First-principles data

ordered Hf$_{0.25}$Ti$_{0.75}$ZrO in P3m1 | MACE-MPA-0 (machine-learned potential) | bulk modulus: 185 GPa
Heusler Co$_{2}$FeGa, Ag atom occupying a Ga lattice site (AgGa), site fraction 1/8 | DFT (r2SCAN) | substitution energy: 2.56 eV